Calculated properties

r2SCAN gives ZnSmGe (space group P63/mmc, no. 194) an electron-phonon resistivity at 300 K of 40 micro-ohm cm.